Computed values

According to HSE06, BaNbAs$_{2}$ (R$\bar{3}$m) (fixed BaNbP$_{2}$ cell) has a computed electronic band gap of 0.00 eV.